Simulation summary

| Compound | Symmetry | System | Theory | ΔE relative to the P3m1 ordered structure (33% unlike pairs) [meV per atom] |
|---|---|---|---|---|
| InAlBAs3 | Pm | Pm atomic arrangement with 67% mixed pairs | PET-MAD-S 1.6 (machine-learned potential) | -21.27 |